Calculated properties

formula & symmetry & method & result \\
\hline
tetragonal magnesium rhodium arsenide Mg2Rh2As & P4/mbm & r2SCAN meta-GGA & mean Bader charge (Mg) 1.58 e; mean Bader charge (Rh) -1.36 e; mean Bader charge (As) -0.45 e \\
tetragonal Ti4TaMn5 intermetallic & P4/mmm & r2SCAN+SOC & magnetic anisotropy constant -0.52 MJ/m³; magnetic anisotropy energy -0.15 meV per magnetic atom; spin magnetisation 0.32 T \\
hexagonal B12 Ga3 I1 K3 S12 Sm1 & P6_322 & r2SCAN meta-GGA & electrons per atom (filled shells, B 2p) 2.4; electrons per atom (filled shells, S 3p) 4.6; electrons per atom (filled shells, I 5p) 5.7; band centre from the valence band top (filled shells, I 5p) -1.05 eV \\
cubic Zr3Ga intermetallic & Pm-3m & r2SCAN meta-GGA & wavelength (dip in reflectance) 610 nm; reflectance (dip in reflectance) 54 % \\
triclinic C11H18N2O2 & P-1 & r2SCAN+rVV10 & mean Bader basin volume (C) 7.6 Å³; mean Bader basin volume (H) 6.3 Å³; mean Bader basin volume (O) 17.3 Å³; mean Bader basin volume (N) 13.4 Å³ \\
cubic barium platinum indium oxide Ba2PtInO6 & Fm-3m & r2SCAN meta-GGA & magnetic moment 0.10 μB per atom \\
Ba2PdZn7 & P-4m2 & r2SCAN meta-GGA & volume 21.7 Å³ per atom \\
rhombohedral Ga3 S1 Te4 Y8 & R-3m & r2SCAN+rVV10 & interband ε2 (3 eV) 9.0; interband ε2 (5 eV) 8.8 \\
Hf3SiN & Cmcm & r2SCAN meta-GGA & colour CIELAB (L*) 75; colour CIELAB (a*) 0.00; colour CIELAB (b*) 4; colour CIELAB (C*) 4 \\
tetragonal Ti3TcZn2 intermetallic & P4/mmm & r2SCAN meta-GGA & resistivity times mean free path along worst axis 33.4 ×10⁻¹⁶ Ω m² \\
monoclinic Y2RhGa intermetallic & P2_1/m & r2SCAN meta-GGA & colour CIELAB (L*) 78; colour CIELAB (a*) -1; colour CIELAB (b*) 7; colour CIELAB (C*) 7 \\
triclinic C34H32N4O8Zn2 & P-1 & r2SCAN+rVV10 shifted to the HSE06 gap & onset of direct absorption at 1 per μm 4.23 eV; calculated onset above band gap 0.02 eV; onset of direct absorption at 10 per μm 5.39 eV; direct absorption at 589 nm 0.00 per μm; efficiency of an ideal solar cell 0.5 μm thick by direct absorption 0.0 % \\
La4Cu2O & I4/mmm & r2SCAN meta-GGA & states at the Fermi level 0.88 per eV per atom \\
monoclinic Ba6 Ge2 H1 N1 & P2_1/c & r2SCAN+rVV10 & volume 32.1 Å³ per atom \\
hexagonal O3 Te1 & P6_322 & r2SCAN meta-GGA & gap slope with pressure 47.7 meV/GPa; calculated gap slope with log volume -7.62 eV; calculated least direct gap slope with log volume -8.18 eV; hydrostatic bulk modulus 160 GPa \\
rhombohedral chromium ruthenium nitride Cr2RuN & R3m & r2SCAN meta-GGA & states at the Fermi level 0.62 per eV per atom \\